DFT results

Mo₃NbSe₃Te₅ (P3m1); r2SCAN; density of states within about 0.4 eV of the Fermi level 0.285 states/eV per atom